Calculated properties

Within LAK on r2SCAN geometries, the 96 O atoms in melt-quenched amorphous InGaZnO4 (quench rate 3 K/ps) (no defects, quench #5) (remark: such values missed their lab check; a learned potential made the glass) is found to have a mean absolute ¹⁷O quadrupolar coupling constant C_Q over all sites of 3.51 MHz, a ⟨abs(C_Q)⟩ of ¹⁷O over the 50 sites with 3 metal–O bonds each of 4.23 MHz and a ⟨abs(C_Q)⟩ of ¹⁷O over the 45 sites with 4 metal–O bonds each of 2.75 MHz.